DFT results

When the aqueous half-reaction [RuO(OH)4] + H2O + 2 H⁺ + 2 e⁻ ⇌ [Ru(OH)4(H2O)2] is calculated with LC-ωPBE-D3(BJ)/SMD//B3LYP-D4 with no outer waters (remark: the same calculation in ωB97M-V/SMD missed its lab check; the method's mean absolute error on like measurements is 0.44 V), the standard reduction potential vs SHE is 1.12 V.
We ran r2SCAN + spin-orbit coupling on D1a Ni$_4$W (crystal structure from r2SCAN) and found that its ballistic conductance per area (across the (001) plane) is 0.743 ×10¹⁵ S/m², its ballistic conductance per area (across the (100) plane) is 0.513 ×10¹⁵ S/m², its ballistic conductance per area (across the (110) plane) is 0.513 ×10¹⁵ S/m², its ballistic conductance per area (across the (101) plane) is 0.686 ×10¹⁵ S/m² and its ballistic conductance per area (across the (111) plane) is 0.660 ×10¹⁵ S/m².